Simulation summary

(101) surface of α-cristobalite SiO2 with 4.9 Q³ silanols/nm², band of the Si-O stretch of OH bonded to Si (mixed with the bend of OH bonded to Si; motion of the slab's own bonds; 6 modes per cell) at the reacting site before the step O-SiMe3* + Si2Cl6 → O-Si(SiCl3)Cl2* + SiMe3Cl (earlier: SiMe3(NMe2) binds at O-H and loses NMe2 as HNMe2; SiCl3 = trichlorosilyl), A_cell = 1.6 nm² by r²SCAN+rVV10 => mean length of the stretching bonds 1.630 Å, Cartesian force constant between the bond's two atoms (along the bond) 26.2 eV/Å², share of the named motion in the band 56 %